DFT results

- gaseous ZrHCl3, name: trichlorohydridozirconium: ωB97X-D3(BJ) zero-point energy correction 0.270 eV, harmonic wavenumber of the lowest-frequency vibration 95 cm⁻¹, highest harmonic vibrational frequency 1788 cm⁻¹
- bare a-InGaZnO4, C atom (in C2H6Al; bonded to 3 H and Al) of reacted AlMe3 (split into C2H6Al (on O and Zn) and CH3 (on In)), coverage = 0.86/nm2: r2SCAN+rVV10 (remark: one small patch, and a learned potential made the glass; other products may be lower) min. C-H bond distance 1.09 angstrom, longest C-H bond distance 1.10 angstrom, d_C-Al 1.95 angstrom, height z (z = 0 at the top heavy atom of the adsorbate-free surface) 1.0 angstrom
- diamond cubic silicon (Fd-3m, No. 227), nearest-neighbor Al_Si–C_i pair, charge -1, atom: Si with 1 C at 1.80 Å, 3 Si at 2.33 to 2.44 Å and 1 Al at 2.63 Å, 1.8 Å from the defect: PBEsol ΔSCF on r2SCAN geometries (remark: such values missed their lab check; one k-point can split like atoms by about 0.3 eV; the frozen core may make Si's shifts 10 to 20% too large) binding-energy shift of the Si 2p photoemission peak from its position in the defect-free material -0.18 eV
- amorphous In-Zn-O with In:Zn = 1:3, O atom (of a hydroxyl; neighbours Zn at 2.16 Å (which has 4 O), In at 2.25 Å (5 O), Zn at 2.26 Å (5 O); H at 0.974 Å; 0.97 Å from the defect) at interstitial H (charge +1; as a hydroxyl; nearest metals Zn at 2.2 Å, Zn at 2.3 Å, In at 2.7 Å, In at 2.8 Å and Zn at 2.9 Å), spectral broadening 1 eV, measured ZnO peak used as the energy calibration standard: r2SCAN with a full core hole (remark: not checked against measurements; a learned potential made the glass) cross-section at the top of the only O K-edge NEXAFS peak 1.52 Mb
- the aqueous cleavage of the Si-Sn bond of SiH2(OH)-SnH3 (a cluster model of SiGeSn) by F⁻, 3 further explicit waters, etchant at 1 mol/L, direct path with no adduct: PBE0-D3(BJ)/SMD//B3LYP-D4 (remark: this method missed its lab check; the change with temperature is unreliable; a lower path may exist) lg(k/s⁻¹) per bond from Eyring theory at 80 °C and c(etchant) = 1 mol/L 3.7
- gas-phase reaction InMe3(OH2) → InMe3 + H2O: r2SCAN-D4//PBE0-D3(BJ) (remark: this method missed its lab check) bond dissociation enthalpy at 298 K 40.3 kJ/mol
- gas-phase reaction MoOF4 + Si(OSiH3)3 → MoOF3 + SiF(OSiH3)3, second reactant: a molecular model of an E′ centre, which is a threefold Si with an unpaired electron; surface modeled: silica: ωB97M-V//ωB97X-D3(BJ) (remark: not checked against measurements) reaction enthalpy ΔH_r (298 K) -276.8 kJ/mol, ΔG of reaction at 100 °C and 1 bar -279.9 kJ/mol, ΔG of reaction at 200 °C and 1 bar -280.9 kJ/mol, ΔG of reaction at 300 °C and 1 bar -281.9 kJ/mol, ΔG of reaction at 400 °C and 1 bar -283.0 kJ/mol
- scandium trialuminide (Pm-3m, No. 221), point defect Pd_Sc: r2SCAN + defect scattering theory (remark: not checked against measurements) Δρ_0/c in the dilute limit 22.3 μΩ cm per at.%
- gas-phase electron-impact dissociative ionization e + C2H5I → CH2I⁺ + CH3 + 2e, parent molecule: iodoethane: B2GP-PLYP-D3(BJ)//ωB97X-D3(BJ) (remark: this method's mean absolute error is over its lab check's limit) 0 K thermochemical limit for the reaction 12.03 eV
- reaction Ni(iPr-amd)2* → Ni(iPr-amd)* + iPr-amd* on Ni/Si-terminated NiSi(111), iPr-amd: N,N'-diisopropylacetamidinate: harmonic transition-state theory on optB88-vdW//rev-vdW-DF2 (remark: the same calculation in rev-vdW-DF2 missed its lab check on barriers; the barrier may be far too high, as the path may not begin at the reactant's lowest pose) log10 of the rate constant of the forward reaction in s⁻¹ at 200 °C 2.5, log10 of the rate constant of the forward reaction in s⁻¹ at 300 °C 4.1, log10 of the rate constant of the forward reaction in s⁻¹ at 400 °C 5.3, 300 °C reverse rate constant per site at unit coverages, log10(k/s⁻¹) -18.0, base-10 logarithm of the reactive sticking coefficient at 300 °C 0.0
- bare α-Al2O3(0001), O atom (bonded to C and Al, and to Al of the surface) of intact adsorbed AlMe2(OiPr), coverage 0.73 per nm²: r2SCAN ΔSCF on r2SCAN+rVV10 geometries (remark: its lab check passed, but had no case like this; at best metastable, as a reacted form is lower) binding energy E_b of the oxygen 1s level with respect to the vacuum level of the surface without adsorbates (calibrated to one measured line) 537.42 eV, O 1s chemical shift referenced to the substrate's own O 1s line 2.08 eV, initial-state contribution to the O 1s core-level shift relative to the substrate peak 1.73 eV, core-hole screening contribution to the O 1s BE shift relative to the substrate signal 0.35 eV
- bare TiN(100), reaction MoO2Cl2 → MoO2Cl2* (between the inhibitors) at a full inhibitor layer of benzotriazole (bound by benzotriazole → C6H4N3* + ½ H2; 5.0 per nm²), less one molecule per cell,, 1.78 nm² cell: r2SCAN+rVV10 (remark: not checked against measurements; its electronic state is in doubt; the top may be a constrained point on the way into the layer) surface reaction barrier starting from the adsorbed state 1.00 eV
- HfO2(-111) (monoclinic, chlorinated surface, 9.2 Cl/nm²), ligand transfer Cl* + BBr3 → Br* + BClBr2, which hands Br to a top Hf atom (originally bonded to 4 O and 3 Cl), simulation cell with a 1.31 nm² cross-section parallel to the surface: r2SCAN+rVV10 (remark: not checked against measurements; a far lower form of the product probably exists; includes the strain of a crowded layer) energy of reaction between the separated reactants and the separated products -0.05 eV, reaction energy to the adsorbed products, referenced to the separated reactants, excluding desorption -0.36 eV, product desorption energy 0.31 eV
- bare Rh(111), Co atom (in C10H10Co2O4; bonded to 4 C and H, and to 2 Rh of the surface) of reacted dicobalt hexacarbonyl tert-butylacetylene (split into C10H10Co2O4 (on Rh) and 2 × CO (on Rh)), coverage 1.01 per nm²: r2SCAN ΔSCF on r2SCAN+rVV10 geometries (remark: not checked against measurements; other products may be lower; less sure for a transition metal in a compound) core-level Co 2p3/2 binding-energy shift (relative to Co bonded to 5 C and Co in gaseous CCTBA, after adding the adsorbate-free surface's work function) -2.87 eV, initial-state part of the Co 2p3/2 shift (relative to Co bonded to 5 C and Co in gaseous CCTBA, after adding the adsorbate-free surface's work function) -0.64 eV, final-state (screening) part of the Co 2p3/2 shift (relative to Co bonded to 5 C and Co in gaseous CCTBA, after adding the adsorbate-free surface's work function) -2.23 eV
- gas-phase dissociation BF3(OMe2) → BF3 + Me2O: B2GP-PLYP-D3(BJ)//ωB97X-D3(BJ) (remark: not checked against measurements) bond dissociation energy (BDE) at 0 K 0.57 eV
- gaseous P(SH), name: (sulfanyl)phosphorus: ωB97X-D3(BJ) (remark: a ground state's spin is unsure) charge on the P atom from Hirshfeld population analysis (HPA) 0.01 e, sum of Hirshfeld atomic charges over the SH fragment -0.01 e, Hirshfeld ρ_s(P) 1.69, Hirshfeld spin population on the sulfanyl ligand 0.32
- scandium-doped wurtzite GaN (50% of cation sites) with dopants only in alternate basal planes, mechanically free, Ga24Sc24N48 cell, homogeneous polarity inversion along the layered hexagonal pathway: HSE06 on r2SCAN+rVV10 geometries (remark: not checked against measurements) transition-state energy for polarization switching, relative to the initial polar state 106.9 meV per formula unit
- Mo(cyclo[CCHCHCHCHCH])(C6H6) adsorbed on Mo(110) precovered with 11.4 O per nm², 1.75 nm² of surface per periodic cell: optB88-vdW//rev-vdW-DF2 (remark: the same calculation in rev-vdW-DF2 missed its lab check on clean surfaces; the layer rearranges into a higher form than its reference, and a lower one may exist; the layer has a lower arrangement that the search missed; it binds differently on the clean surface) change in adsorption energy relative to the clean surface (positive = weaker binding) 1.82 eV
- SiCl3OH(ads) on Si-terminated MoSi2(112), tetragonal phase: rev-vdW-DF2 (remark: this method missed its lab check) E_ad (negative = bound) -0.55 eV, formation energy ΔE_f with respect to gaseous H2O, SiH4, HCl and H2 -3.83 eV
- S at the coincidence-site-lattice interface Cu(111)/bcc Ta(110), one impurity atom per 0.78 nm² at the lowest-energy interstitial site, commensurate at 14:10 surface unit cells, relative rotation 10.2°, Ta slab under 3.1% and -2.7% strain: r2SCAN (remark: not checked against measurements; an idealized interface, with no sites tried inside the Ta) E_seg relative to a substitutional site in bulk Cu (negative if bound) -1.47 eV
- Pd + Xe system (two neutral atoms in free space), head-on impact, CM-frame energies, lowest electronic state obtained: scalar-relativistic Hartree-Fock (remark: not checked against measurements) closest-approach distance at 1 eV 2.308 angstrom, closest-approach distance at 3 eV 2.058 angstrom, closest-approach distance at 10 eV 1.781 angstrom, closest-approach distance at 30 eV 1.520 angstrom, closest-approach distance at 100 eV 1.237 angstrom, closest-approach distance at 300 eV 0.992 angstrom
- the transition state of the gas-phase ligand exchange Rh(CH2CHCH2)(CO)2 + BH3 → RhH(CO)2 + BH2CH2CHCH2, singlet path, step 1 of 2: ωB97X-D3(BJ) distance between the B and C atoms that become bonded in the reaction 2.96 angstrom, MBO of the B–C bond that forms in the reaction 0.04
- Ir/Ir(111), single adatom at a B-type step with alternating Ir and Ni edge atoms: transition-state theory on r2SCAN+rVV10 with PBEsol's prefactor (remark: this method missed its lab check on barriers; the adatom is metastable, as it's lower once it enters or rearranges the surface; the slab's magnetism may be an artefact; the added element's arrangement is assumed) downhill hop rate across the step edge, per path, 25 °C 0.0035 s⁻¹, downhill hop rate across the step edge, per path, 100 °C 3.2 s⁻¹, downhill hop rate across the step edge, per path, 250 °C 7600 s⁻¹, downhill hop rate across the step edge, per path, 400 °C 560000 s⁻¹
- gas-phase reaction WCl5 + SiH(NH2)3 → WHCl4 + SiCl(NH2)3, second reactant: a molecular model of a hydride on nitride; surface modeled: silicon nitride: ωB97M-V//ωB97X-D3(BJ) (remark: another of the model's groups binds in the highest saddle, which may lie too low) Eckart tunnelling factor κ at 100 °C for the highest TS 1, Eckart tunnelling factor κ at 200 °C for the highest TS 1, Eckart tunnelling factor κ at 300 °C for the highest TS 1, Eckart tunnelling factor κ at 400 °C for the highest TS 1
- surface reaction Al(CH3)3Cl* + TiCl3* → Al(CH3)2Cl* + Ti(CH3)Cl3* on the Al-terminated γ-TiAl(110) surface: optB88-vdW//rev-vdW-DF2 (remark: the same calculation in rev-vdW-DF2 missed its lab check; the saddle is only one stage's, and another may be higher; DFT didn't follow the whole path) E_act vs. separately adsorbed reactants 0.01 eV
- the gas-phase dissociative ionization e⁻ + Nb(NMe2)2 → Nb(NMe2)⁺ + NMe2 + 2 e⁻: PBE0-D3(BJ)//ωB97X-D3(BJ) (remark: not checked against measurements) 0 K thermochemical limit for the reaction 9.50 eV
- Al(CH3)3* → Al(CH3)2* + CH3* on Al-terminated RuAl(100): harmonic transition-state theory on rev-vdW-DF2 (remark: this method missed its lab check on barriers) log10 of the rate constant of the forward reaction in s⁻¹ at 200 °C 3.7, log10 of the rate constant of the forward reaction in s⁻¹ at 300 °C 5.4, log10 of the rate constant of the forward reaction in s⁻¹ at 400 °C 6.6, 300 °C reverse rate constant per site at unit coverages, log10(k/s⁻¹) 7.6, base-10 logarithm of the reactive sticking coefficient at 300 °C -1.0
- a-SiO2 (4.1 OH/nm²), etch step (*O)SiF3 + CH3F(g) → *OCH3 + SiF4(g) (CH3F breaking the last Si-O back bond; once the site has reacted with 2 HF), reacting Si initially has nearest neighbors F at 1.56, 1.57 and 1.57 Å and O at 1.60 Å and loses its bond to the one at 1.60 Å, 1.45 nm² cell: HSE06-D3(BJ)//r2SCAN+rVV10 with a CCSD(T) cluster correction (remark: not checked against measurements; a better way to the gas may need less; one patch of a glass that a learned potential made; one site of one small amorphous model; the surface is metastable, as it has a lower form) desorption energy of the gas-phase product 0.31 eV
- gas-phase reaction AlCl2(NEt2) → AlCl2 + NEt2: a collision-limit estimate on ωB97M-V//PBE0-D3(BJ) (remark: not checked against measurements) maximum possible log10 k∞ at 200 °C, k∞ in s⁻¹ -23.2, maximum possible log10 k∞ at 300 °C, k∞ in s⁻¹ -15.7, maximum possible log10 k∞ at 400 °C, k∞ in s⁻¹ -10.5
- La,Ta-codoped polar orthorhombic Hf0.5Zr0.5O2 (Pca2₁) with 12.5% La and 12.5% Ta on the cation sites, 0 GPa, one Hf12Zr12La4Ta4O64 quasirandom supercell, lowest of the unconstrained ferroelectric switching paths found, 32 formula units: HSE06 on r2SCAN+rVV10 geometries (remark: the polar phase is strongly distorted) computed bandgap (at the transition state) 5.32 eV
- F + Ga system (two neutral atoms in free space), most stable electronic state found, E = 0 for the dissociated atoms: scalar-relativistic ωB97M-V (remark: not checked against measurements) interatomic potential energy U(r) at r = 1 Å 35.51 eV, interatomic potential energy U(r) at r = 1.1 Å 17.64 eV, interatomic potential energy U(r) at r = 1.2 Å 7.038 eV, interatomic potential energy U(r) at r = 1.3 Å 0.864 eV, interatomic potential energy U(r) at r = 1.4 Å -2.652 eV, interatomic potential energy U(r) at r = 1.5 Å -4.580 eV
- Al3N4Y (Cm, No. 8), point defect F_i, chemically ordered alloy: r2SCAN with HSE06 band edges (remark: a lower state may be missing; such peaks were too low in GaN) E_em (radiative e⁻ capture, initial charge 0) 1.45 eV